Computed values

TbLuCu2O2Se2 (P4mm)
functional: r2SCAN shifted to the HSE06 gap
remark: 4f levels left out
calculated absorption onset relative to the band gap: 0.05 eV
photon energy at which the direct absorption coefficient reaches 10 μm⁻¹: 3.50 eV
direct contribution to the absorption coefficient at 589 nm: 0.00 per μm
photovoltaic efficiency limit of a 0.5 μm film from direct optical transitions: 14.9 %